AgSnSb (F4̄3m, #216), under uniaxial strain of +2.25% in the [001] direction by HISS+SOC -> volume 26.3 A^3/atom
HgTiO3 (R-3) by CAM-B3LYP -> volume 12.3 A^3/atom
BaAlGaO₄ (P1, #1) by r2SCAN -> volume 15.4 A^3/atom
TaNi₂Si₂ (I4/mmm, #139) by HSE06 -> volume 12.6 A^3/atom